Computed values

At the GW (G0W0@r²SCAN) level, C substituting for Se in 2H-WSe2 (P63/mmc) (1 in 16) shows a calculated widest gap near the Fermi level of 0.402 eV and a calculated gap between filled and empty levels of 0.402 eV. Measurements on WSe2 (P63/mmc) find a band gap of 1.2 eV (n-type).

According to HSE06, a neutral Si vacancy in Ti3VSi2Ge2 (Pmmm) (32-atom cell, from the pure elements) (remark: doubtful: it includes the strain energy of another functional's geometry) has a defect formation energy of 2.07 eV.

According to HSE06, BrCa<sub>4</sub>IN<sub>2</sub> (R-3m) has a calculated band gap of 3.42 eV.

At the BEEF-vdW level, a neutral platinum vacancy in PtRhScY (P4mm) (simulation box of 32 atoms) shows a density of states within about 0.4 eV of the Fermi level of 0.582 states/eV per atom.

According to PBEsol, MnFe2Co3 (Cmmm) has a density of states within about 0.2 eV of the Fermi level of 1.230 states/eV per atom, a spin polarisation near the Fermi level of -13.43 %, a shear modulus (Hill average) of 95.20 GPa, a Young's modulus (Hill average) of 246.2 GPa, a largest spin moment on one atom of 2.567 μB and a Poisson's ratio (Hill average) of 0.293.

At the LDA level, the (010) surface of AgSn2Se3 (Immm) (5.7 Å film) shows a work function of 4.99 eV.

At the HISS+SOC level, the (11-20) surface of In3AlAs2Sb2 (P3m1) (4.4 Å film) shows an ionization potential of 5.75 eV.

According to LDA, Ag<sub>2</sub>MgZn<sub>6</sub> (C2/m) has a density of states within about 0.4 eV of the Fermi level of 0.275 states/eV per atom.